DFT results

Q: What does r2SCAN+SOC give for ZrTa3Ga2 [Fmm2]?
A: The calculated band gap is 0.00 eV.